First-principles data

[PBEsol] Ag3NpO4 (Fmmm): highest spin magnetic moment among all atomic sites = 1.512 Bohr magnetons
[r2SCAN+D3(BJ)] PbLi4P2 (Cmmm): electronic density of states near the Fermi level (within about 0.2 eV) = 0.366 states/eV per atom
[rVV10] C26H26S2 (P-1), at 2 GPa (remark: doubtful: the cell isn't fully relaxed): lowest optical phonon frequency at Γ (imaginary shown as negative) = 69.19 cm⁻¹
[EAM (force field)] PtPd6Au (P4/mmm) (remark: without LO-TO splitting): ω_max(Γ) = 201 cm⁻¹
[r²SCAN] HfCuGa2 (Cmcm): crystallographic density D_x = 10.12 g cm⁻³, avg. NN distance r_NN = 2.583 Å, lattice parameter along the a axis = 3.977 Å, unit-cell edge length b = 9.898 Å, unit-cell parameter c = 6.358 Å, mean Hf-site bond distance (CN = 17) = 3.091 Å
[vdW-DF-C09] GaAl4As5 (I-4m2) (remark: doubtful): CBM effective mass = 0.32 m_e
[HSE03] Ni2AgCu5 (C2/m): net magnetic moment μ = 0.2 μ_B/atom
[MACE-MPA-0 (machine-learned potential)] Y3TaS7 (Cmcm) (remark: without LO-TO splitting): ω_max(Γ) = 422 cm⁻¹